DFT results

According to r²SCAN, Ge on In's site next to Si on In's site in bixbyite In2O3 in Ia-3 (charge +2, on the In site with 6 O at 2.13 to 2.23 Å) (remark: such values missed their lab check, which had only other elements) has an initial-state In 3d binding-energy shift from the perfect crystal (one atom 2.9 Å from the defect's centre) of 1.03 eV, an initial-state In 3d binding-energy shift from the perfect crystal (one atom 3.9 Å from the defect's centre) of 0.69 eV, an initial-state In 3d binding-energy shift from the perfect crystal (mean over 2 atoms 4.2 Å from the defect's centre) of 0.92 eV, an initial-state In 3d binding-energy shift from the perfect crystal (one atom 4.5 Å from the defect's centre) of 0.54 eV and an initial-state In 3d binding-energy shift from the perfect crystal (one atom 5.2 Å from the defect's centre) of 0.30 eV.